Simulation summary

Within vdW-DF2, Cl2 on bare θ-phase TaN(0001) terminating in Ta (coverage 1.12 per nm², reacted: split into 2 × Cl (on Ta), 1 Cl-Cl bond opened) (remark: the same calculation in r2SCAN+rVV10 missed its lab check; the surface is metastable, as it has a lower form) is found to have an adsorption energy with surface reaction, referenced to the gas-phase molecule (exothermic negative) of -6.54 eV.

Within LAK on r2SCAN geometries, an O atom (bonded to 2 Ga and 1 Zn; 2.93 Å from the defect) at an O vacancy holding one H (charge +1; as H on metal; the missing O was bonded to 1 Ga and 3 Zn; nearest metals Ga at 1.7 Å, Zn at 2.0 Å, Zn at 2.3 Å, Zn at 2.6 Å and Ga at 3.8 Å) in amorphous InGaZnO4 with a low mass density of 4.75 g cm⁻³ (remark: such values missed their lab check; a learned potential made the glass) is found to have an oxygen-17 quadrupolar coupling C_Q of 4.27 MHz.

Within PBEsol, C hopping between interstitial positions in tetragonal germanium dioxide (path: the lowest for long-range travel along one line, charge +4) (remark: not checked against measurements) is found to have a lowest principal value of the elastic dipole difference, saddle point minus orientation-averaged ground state (positive = expansive) of -11.7 eV, a ΔP2 (ΔP1 ≤ ΔP2 ≤ ΔP3), principal values of the saddle-point elastic dipole minus the orientation-averaged ground-state dipole, positive = expansive of 7.0 eV and a highest principal value of the activation elastic dipole tensor (saddle point minus orientation-averaged ground state, positive for expansion) of 16.5 eV.

an isolated neutral Mg–Cu atom pair (b = 0 trajectory on the lowest electronic state found, as a function of relative translational energy) was studied in scalar-relativistic r2SCAN (remark: not checked against measurements), where its r_min(E = 1000 eV) equals 0.4399 angstrom and its r_min(E = 3000 eV) equals 0.2909 angstrom.

the cleavage of the Ge-H bond in Ge(GeH3)2(OH)-H (Ge cluster model) by aqueous OH⁻ (plus 3 explicit H2O, etchant conc. 1 M, proceeding associatively) was studied in ωB97M-V/C-PCM//B3LYP-D4 (remark: this method missed its lab check; no saddle was found, so a constrained structure stands in for it), where its Gibbs energy of the Ge–H cleavage transition state (TS2) at 25 °C measured from the reactants at infinite separation equals 93.9 kJ mol⁻¹.

Within transition-state theory on HSE06-D3(BJ)//r2SCAN+rVV10 with a CCSD(T) cluster correction, the etch step (*O)3SiBr + HCl(g) → (*O)3SiCl + HBr(g) (HCl replacing Br) on hydroxylated (101) face of α-cristobalite (SiO2) bearing 4.9 Q³ silanols per nm² (1.63 nm² slab model) (remark: r2SCAN+rVV10 missed its lab check on barriers) is found to have a log10 of the reaction rate per free site in s⁻¹ from the gas phase at 1 Torr and 25 °C of -29.5, a log10 of the reaction rate per free site in s⁻¹ from the gas phase at 1 Torr and 250 °C of -15.8, a log10 of the reaction rate per free site in s⁻¹ from the gas phase at 1 Torr and 600 °C of -8.4, a log₁₀ of the surface reaction rate constant k (s⁻¹) from the adsorbed state at 25 °C of -26.6, a log₁₀ of the surface reaction rate constant k (s⁻¹) from the adsorbed state at 250 °C of -9.8 and a log₁₀ of the surface reaction rate constant k (s⁻¹) from the adsorbed state at 600 °C of -0.9.

AlCl3 on (2×1) Si0.5Ge0.5(100) with the dimer dangling bonds saturated by chlorine, one Cl per dimer atom (non-dissociative adsorption, θ = 0.82 nm⁻²) was studied in r2SCAN+rVV10 (remark: not checked against measurements; one random arrangement of the alloy), where its adsorption energy E_ads, with ½ E(Al2Cl6) as the adsorbate reference equals 0.10 eV.

the formation of CH3N(CH3)SiH2SiH3 from SiH3N(CH3)2 and SiH2 via gas-phase insertion was studied in ωB97X-D3(BJ), where its length of the first reactant's silicon–hydrogen bond undergoing reaction equals 1.49 angstrom, its MBO(Si–H) for the reacting bond in the first reactant equals 0.95 and its Hirshfeld charge of Si in the first reactant equals 0.34 e.

the asymmetric 48.9° grain boundary (1 -4 0)/(-10 -2 7) (Σ51) in CsCl-type RuAl was studied in r²SCAN (remark: not checked against measurements), where its GB energy equals 1.8 J m-2.

Within rev-vdW-DF2//r2SCAN+rVV10, the reaction 2 P (top layer) → P2(g) + a dimer vacancy (desorption of a group V dimer) at the two atoms of one dimer (bare P and bare P) on clean Ge(001)-(2×1) with a top layer of P (lateral cell area of 2.56 nm²) (remark: not checked against measurements; for the first to leave a perfect terrace) is found to have a ΔE to the non-interacting products (reaction energy) of 4.43 eV.

an isolated neutral He–Co atom pair (different orbitals for different spins, lowest state found) was studied in scalar-relativistic r2SCAN, where its expectation value of the total spin-squared operator S² at r = 0.25 Å equals 0.75, its expectation value of the total spin-squared operator S² at r = 0.3 Å equals 0.75, its expectation value of the total spin-squared operator S² at r = 0.35 Å equals 0.75, its expectation value of the total spin-squared operator S² at r = 0.4 Å equals 0.75, its expectation value of the total spin-squared operator S² at r = 0.45 Å equals 0.75 and its expectation value of the total spin-squared operator S² at r = 0.5 Å equals 0.75.

Within scalar-relativistic r2SCAN, an isolated neutral Ne–Cd atom pair (lowest-lying electronic state obtained) is found to have an E_HOMO at R = 1.1 Å of -2.88 eV, an E_HOMO at R = 1.2 Å of -3.37 eV, an E_HOMO at R = 1.3 Å of -3.80 eV, an E_HOMO at R = 1.4 Å of -4.13 eV, an E_HOMO at R = 1.5 Å of -4.39 eV and an E_HOMO at R = 1.6 Å of -4.60 eV.

the electron-induced dipolar dissociation of gaseous IrF2 into F⁻ and IrF⁺ was studied in ωB97M-V//ωB97X-D3(BJ) (remark: not checked against measurements), where its 0 K thermochemical limit for the reaction equals 10.92 eV.

Within PBE0-D3(BJ)//ωB97X-D3(BJ), the gas-phase ion-pair formation e⁻ + W(CO)3(NH3) → W(CO)3⁻ + NH3⁺ + e⁻ (remark: not checked against measurements) is found to have a 0 K thermochemical limit for the reaction of 9.80 eV.

Within ωB97M-V with measured sublimation enthalpies, the reaction Mo(PF3)6(g) + 12 (CH3)3CNH2(g) → Mo(s) + 12 CH3C(CH2)CH3(g) + 6 N2(g) + 6 PH3(g) + 18 HF(g) (remark: this method missed its lab check) is found to have a ΔHr at 298 K of 25.92 eV.

Within PBE0-D3(BJ)//ωB97X-D3(BJ), the gas-phase dissociative ionization e⁻ + SiMe3(OH) → SiMe3 + OH⁺ + 2 e⁻ (remark: not checked against measurements) is found to have a 0 K thermochemical limit for the reaction of 18.30 eV.